DFT results

- V2CN [P-3m1], +1% uniaxial strain parallel to [0001]: PBEsol magnetic moment per atom 0.09 μB per atom
- 1T-chromium diselenide, (0001)-plane biaxial strain: -1.5%: LDA magnetic moment per atom 0.70 μB per atom
- GeFe2O4 [I41/amd]: PBE+U magnetic moment per atom 0.00 μB per atom
- RuS2 (ruthenium(IV) sulfide) [P-3m1]: LDA magnetic moment per atom 0.00 μB per atom
- Mn3Fe3Sn2 [P-6m2]: r2SCAN magnetic moment per atom 2.10 μB per atom
- CdFe2O4 (cadmium iron oxide) [I41/amd]: PBE magnetic moment per atom 0.00 μB per atom
- intermetallic V3Mn3Pb2 [Pm], in the unit cell of V3Mn3Sn2: revPBE (remark: doubtful) magnetic moment per atom 0.50 μB per atom
- Zr2Mo2InTe8 (zirconium molybdenum indium telluride) [Imm2]: LAK magnetic moment per atom 0.08 μB per atom
- intermetallic MnFeNi [I4mm], +1.5% uniaxial strain parallel to [001]: PBEsol (remark: not the ground state) magnetic moment per atom 1.26 μB per atom
- MnNiCl2Br2 [C2/m]: rVV10 magnetic moment per atom 1.17 μB per atom
- GdRu3Si2 (gadolinium ruthenium silicide) [P6/mmm]: PBEsol magnetic moment per atom 1.10 μB per atom
- NiVS4 [P-6m2]: LDA magnetic moment per atom 0.00 μB per atom
- Hf2VRh [Cmmm]: PBEsol magnetic moment per atom 0.34 μB per atom
- IrPtCo2Cu2 [P3m1], +1.5% uniaxial strain along [0001]: r2SCAN magnetic moment per atom 0.77 μB per atom
- LiSr3IrO6 [R-3c]: PBEsol magnetic moment per atom 0.18 μB per atom
- intermetallic CoRu [P2/m]: PBEsol magnetic moment per atom 0.22 μB per atom